Calculated properties

tetragonal Mo₂B(001) on top of cubic NiAl(110) / r2SCAN+rVV10 / work of separation: 4.14 J m⁻² / minimum interfacial distance: 2.49 Å / ΔΦ (Mo₂B relative to NiAl): 0.0252 eV
cubic KF(100) on cubic GaAs(100) / r2SCAN+rVV10 with HSE06 band edges / valence-band edge of KF above that of GaAs: -4.49 eV / conduction-band edge of KF above that of GaAs: 2.60 eV
rhombohedral HgIn(10-14) on top of rhombohedral RbTbSe₂(0001) / r2SCAN+rVV10 / minimum interfacial distance: 2.79 Å / interface dipole potential step ΔV: 3.88 eV
cubic Al(100) on top of cubic RbCaF₃(100) / r2SCAN+rVV10 / minimum interfacial distance: 1.84 Å / interface dipole potential step ΔV: 2.18 eV
rhombohedral MgCN₂(01-12) on top of cubic MgS(100) / r2SCAN+rVV10 / work of separation: 0.386 J m⁻² / minimum interfacial distance: 2.20 Å / interface dipole potential step ΔV: -0.870 eV
CdSe/ZnTe heterojunction, (110) orientation, at the in-plane lattice constant of InP / HSE06+SOC / conduction-band edge of ZnTe above that of CdSe: 1.53 eV / valence-band edge of CdSe above that of ZnTe: -0.852 eV / calculated band gap Eg of CdSe: 1.30 eV / calculated band gap Eg of ZnTe: 1.97 eV [experiment: the interface of ZnTe with CdSe: conduction band offset 1.35 eV (ZnTe's edge is the higher, film), valence band offset 0.7 eV (ZnTe's edge is the higher, derived from conduction offset and gaps)]
Ca(OH)₂/PbI₂ van der Waals heterostructure / r2SCAN+rVV10 with HSE06 band edges (remark: this method failed a lab check: barrier for holes) / valence-band edge of PbI₂ above that of Ca(OH)₂: -0.684 eV
Ni(100)/PbI₂ monolayer junction / r2SCAN+rVV10 (remark: the sheet didn't stay whole) / rigid work of separation: 1.75 J m⁻² / interfacial separation d_int: 2.23 Å / contact work function: 5.07 eV / change in E_vac after adding the 2D layer: -0.0656 eV